Calculations on a Ta substitutional on Al (TaAl) in α-aluminium oxide (charge +2) with r²SCAN (remark: such values missed their lab check, which had only other elements) yield a defect-induced change in the 2p binding energy of one aluminum atom 2.8 Å from the center of the defect (initial-state model, relative to the perfect crystal) of 1.12 eV, an initial-state contribution to the Al 2p XPS binding-energy shift from the pristine crystal, averaged over 3 atoms 2.9 Å from the defect centre of 0.99 eV and an initial-state contribution to the Al 2p XPS binding-energy shift from the pristine crystal, averaged over 2 atoms 3.3 Å from the defect centre of 0.80 eV.